First-principles data

Formula; Space group; Case; Functional; Remark; ΔEf [eV]
rhombohedral Ga7P6As; R3; neutral Ga-site vacancy (site 2 of 3), pure-element reservoirs, 28-atom supercell; OFR2; doubtful: it includes the strain energy of another functional's geometry; 4.34
Mg5Ag4Zn; P4/mmm; neutral Mg vacancy (site 3 of 3), 40-atom cell, from the pure elements; GGA-PBEsol; -; 1.09
D03 Mg3Y; Fm-3m; neutral Y vacancy, 32-atom cell, Y-rich; GGA-PBEsol; -; 0.56
SnPt2S2Se4; P3m1; neutral S-on-Pt antisite (next to 6 Se), 36-atom cell, from the pure elements; rVV10; -; 1.82
tetragonal Ca2Cu3ZnGa4; P-4m2; neutral Ga-site vacancy (site 1 of 3), pure-element reservoirs, 30-atom supercell; PET-MAD-S 1.6 (machine-learned potential); -; 1.61
monoclinic HfTa4VC4; P2/m; neutral Ta-site vacancy (site 1 of 2), pure-element reservoirs, 30-atom supercell; r2SCAN-L; doubtful: it includes the strain energy of another functional's geometry; 5.18
orthorhombic Y5Ni2As; Fmmm; neutral interstitial As, pure-element reservoirs, 32-atom supercell; r2SCAN+rVV10; doubtful: it includes the strain energy of another functional's geometry; -2.08
ZnInF5; C2/c; neutral He interstitial, 28-atom cell, from the pure elements; GGA-PBEsol; -; 0.36
tetragonal Sc2NiGa; P4/mmm; neutral Ni-site vacancy, pure-element reservoirs, 32-atom supercell; r2SCAN+rVV10; -; 1.30
VWN2; P3m1; neutral W vacancy (site 3 of 3), 48-atom cell, from the pure elements; PET-OMat-S (machine-learned potential); -; -0.43
tetragonal CoAgCu4; P4mm; neutral Co-site vacancy, pure-element reservoirs, 54-atom supercell; r2SCAN+rVV10; doubtful: it includes the strain energy of another functional's geometry; 0.94
RbHgBiBr6; P312; neutral Ar interstitial, 27-atom cell, from the pure elements; SCAN+rVV10; doubtful: it includes the strain energy of another functional's geometry; 0.25
monoclinic W2N3; Cm; neutral N-site vacancy (site 2 of 4), W-rich environment, 30 atoms per supercell; vdW-DF2; doubtful: it includes the strain energy of another functional's geometry; 1.47
trigonal Ti6GaSn2; P31m; neutral C interstitial defect, pure-element reservoirs, 27-atom supercell; SCAN+rVV10; doubtful: it includes the strain energy of another functional's geometry; -0.66
triclinic PbBi3Fe3TiO12; P1; neutral Pb antisite on the Bi site (site 2 of 3), pure-element reservoirs, 40-atom supercell; r2SCAN+rVV10; not the ground state; 0.57
tetragonal Ti5Ru4Pd; P4/mmm; neutral Ru-site vacancy (site 1 of 2), pure-element reservoirs, 40-atom supercell; MACE-MPA-0 (machine-learned potential); -; 2.72